Computed values

- Th at the Ir Σ3 (112)[1-10] symmetric tilt GB (fcc), 1 solute atom per 0.72 nm²: PBEsol (remark: the same calculation in r2SCAN missed its lab check) minimum segregation energy over all sites, relative to a substitutional site in bulk Ir (negative if bound) -1.85 eV